DFT results

r²SCAN gives a Zn atom (bonded to 4 O; 3.08 Å from the defect) at an O vacancy holding one H (charge -1; as H on metal; the missing O was bonded to 2 In and 1 Zn; nearest metals In at 1.9 Å, Zn at 2.1 Å, In at 2.2 Å, In at 3.2 Å and Zn at 3.6 Å) in amorphous In-Zn-O with In:Zn = 1:1 (remark: not checked against measurements; a learned potential made the glass; the structure isn't a minimum in HSE06; it may ionize in a larger cell; metals trap two of the electrons, and in HSE06 such forms are almost never as stable as charge +1; without the cell's charged background, about 0.2 eV higher per unit of positive charge; with the core hole its sign may differ) a Zn 1s binding energy shift in the initial-state approximation, relative to the Zn mean in the pristine film of -0.02 eV and a change in the atom's initial-state Zn 1s binding energy on introducing the defect of 0.06 eV. transition-state theory on optB88-vdW//r²SCAN+rVV10 predicts that the reaction MoCl5 → MoCl4* + Cl* at a full inhibitor layer of acetic acid (bound by AcOH → C2H3O2* + H*; 3.2 per nm²) on bare TiSi2(001) in the C54 phase (cell footprint 1.57 nm², gas pressure set to 10 Pa) (remark: not checked against measurements; an unconfirmed saddle; the slab has a lower form; with estimated vibrations) has an Arrhenius activation energy referenced to the adsorbed state at 400 °C of 0.13 eV, a base-10 logarithm of the unimolecular rate constant from the adsorbed state in s⁻¹ at 400 °C of 12.2 and a log10 of the probability of reaction per gas-surface collision at 400 °C of 0.0.